Simulation summary

| formula | method | total net Bader charge summed over the adsorbate atoms [e] | Δφ on adsorption at 1.0 nm² per adsorbate [eV] | ω_max of the adsorbate (harmonic) [cm⁻¹] |
|---|---|---|---|---|
| Ni(CH3CH(CH2)CH3)Cl adsorbed on Al-terminated NiAl(100) | rev-vdW-DF2 | -2.58 | -0.14 | 3001 |